PET-OMAD-S (machine-learned potential) run on Pd3Zn (Pm-3m), +1.5% biaxial strain in the (001) plane finished: wavenumber of the lowest-lying optical phonon at the Brillouin zone centre (negative if imaginary) = 126.4 cm^-1
DFT-r2SCAN run on C15 ZrCo2 (Fd-3m), +1.6% uniaxial strain along [001] finished: crystal density = 8.628 g/cm3, mean NN distance = 2.547 Å, shortest Co–X distance (X in the first shell) = 2.406 Å, distance from Co to its farthest first-shell neighbor = 2.432 Å, mean transverse normal strain = -0.502 %; vs observed: unstrained ZrCo2 (Fd-3m): density 8.46 g/cm³
DFT-HSE06 run on B4N2PAs (#25) (remark: doubtful: it includes the strain energy of another functional's geometry) finished: E_f = -0.11 eV atom⁻¹
BLYP run on MnGeO3 ilmenite finished: net magnetization = 0.00 μB per atom
optB86b-vdW run on VNi5 (C2/m), +0.5% uniaxial strain along [001] finished: DOS within ~0.2 eV of EF = 1.039 states/eV per atom
optB88-vdW run on La2GeMoO8 (#82), +0.8% isotropic strain within the (001) plane finished: calculated Eg = 2.52 eV
optB86b-vdW run on Mo2O3 (#167), uniaxial ε_[11-20] = +1.5%, ε⊥ = 0 finished: DOS within ~0.2 eV of EF = 0.160 states/eV per atom
SG4 run on PdZn3 (Cmcm) finished: E_f = -0.31 eV atom⁻¹
DFT-PBEsol run on Ga7PAs5Sb (#160) finished: Hill shear modulus = 40.04 GPa, polycrystalline Young's modulus (Hill) = 100.2 GPa, single-crystal elastic constant C11 = 125.8 GPa, single-crystal elastic constant C12 = 42.07 GPa, single-crystal elastic constant C13 = 32.80 GPa, single-crystal elastic constant C33 = 137.2 GPa
HSE06@PBE run on RbLaO2 (R-3m) finished: calculated Eg = 4.93 eV
DFT-r2SCAN run on Hf3TiN4 (Pmm2) finished: average volume per atom = 11.1 Å³/atom
DFT-HSE06 run on BaAlGaO4 (P1) finished: bulk modulus B = 82 GPa